DFT results

Pd9AlIn2 (Immm) (+2.4% biaxial strain in the (001) plane) was studied in vdW-DF-cx, where its theoretical E_gap equals 0.0 eV.